compound  system  functional  remark  result
amorphous InGaZnO4 with a low mass density of 4.75 g cm⁻³  H atom (neighbours Ga at 1.57 Å (which has 3 O), In at 2.17 Å (5 O); nearest O at 2.54 and 2.72 Å) at an O vacancy with one H 3.6 Å away (charge 0; as H on metal; the missing O was bonded to 1 In, 2 Ga and 1 Zn; the metals nearest to the vacant site are Ga at 1.8 Å, Zn at 2.7 Å, Ga at 3.0 Å, Ga at 3.4 Å and Ga at 3.7 Å)  HSE06 on r2SCAN geometries  a learned potential made the glass; this form is never the stable one in HSE06  spin-up minus spin-down s-electron count in the atomic PAW sphere 0.002 electrons
gallium zinc oxide (amorphous, 1 Ga per 1 Zn)  Ga atom (neighbours O at 1.81, 1.86, 1.87 and 1.92 Å; nearest metal Ga at 3.04 Å; 4.73 Å from the defect) at an O vacancy holding one H (charge 0; as H on metal; the missing O was bonded to 1 Ga and 3 Zn; nearest metals Zn at 1.8 Å, Zn at 1.9 Å, Ga at 1.9 Å, Ga at 2.9 Å and Zn at 3.0 Å)  r2SCAN  a learned potential made the glass; it may ionize in a larger cell; this form is never the stable one in HSE06  spin-up minus spin-down s-electron count in the atomic PAW sphere 0.007 electrons; p-projected spin density integrated over the atomic PAW sphere 0.002 electrons; d spin density integrated over the atom's PAW sphere 0.001 electrons